Al3Fe2 (P-3m1, No. 164)
functional: PBEsol+SOC
remark: not the ground state
net spin moment: 0.7 Bohr magnetons per atom

F6KRh (R-3, No. 148), +2% biaxial strain in the (10-10) plane, other dimensions held
functional: hybrid DFT (HSE06)
net spin moment: 0.2 Bohr magnetons per atom

Fe2Ni3Pd3 (Pmmm, No. 47), -3% biaxial strain in the (001) plane
functional: PBEsol+SOC
net spin moment: 1.1 Bohr magnetons per atom

S3SeVW (P3m1, No. 156), at 2 GPa
functional: r2SCAN+D3(BJ)-ATM
net spin moment: 0.2 Bohr magnetons per atom

Al4Cr3 (I4/mmm, No. 139), -2.4% biaxial strain in the (001) plane, other dimensions held
functional: SCAN
net spin moment: 0.3 Bohr magnetons per atom

CrZrN2 (C2/m), spins 120° spiral
functional: hybrid DFT (HSE06)
net spin moment: 0.0 Bohr magnetons per atom

CsFeSb (P4/nmm, No. 129)
functional: DFT (PBEsol)
net spin moment: 0.0 Bohr magnetons per atom

NiO (Cmce), on the lattice of CuO
functional: DFT (PBEsol)
net spin moment: 0.7 Bohr magnetons per atom

Cr3Pd7 (C2/m, No. 12), spins alternating (010) planes
functional: DFT (PBEsol)
net spin moment: 0.0 Bohr magnetons per atom

F6MoP (R-3, No. 148)
functional: hybrid DFT (HSE06)
net spin moment: 0.4 Bohr magnetons per atom

MgMnSi (P4/nmm, No. 129)
functional: DFT (LDA)
net spin moment: 0.6 Bohr magnetons per atom

Cu2MnZn (P4/mmm, No. 123), -1% biaxial strain in the (001) plane
functional: hybrid DFT (HSE06)
net spin moment: 0.0 Bohr magnetons per atom

CaCrRh2 (P4/mmm), at 3 GPa
functional: OFR2
net spin moment: 0.6 Bohr magnetons per atom

IrCo3 (C2/m)
functional: PBEsol+SOC
net spin moment: 1.3 Bohr magnetons per atom

CoCrO6Pr2 (R-3, No. 148)
functional: PBEsol+U+SOC
net spin moment: 0.7 Bohr magnetons per atom

Co5FeGa4 (P4/mmm, No. 123), +0.8% biaxial strain in the (100) plane
functional: DFT (PBEsol)
net spin moment: 0.5 Bohr magnetons per atom